DFT results

With WC, we obtain for the (001) surface of TaW2Mo [C2/c] (6.8 Å film) a density of states within about 0.2 eV of the Fermi energy of 0.947 states/eV per atom.

With PBE, we obtain for TiPtSi2 (100) [Pmn2_1, No. 31] (6.1 Å film) a density of states within about 0.2 eV of the Fermi energy of 0.624 states/eV per atom.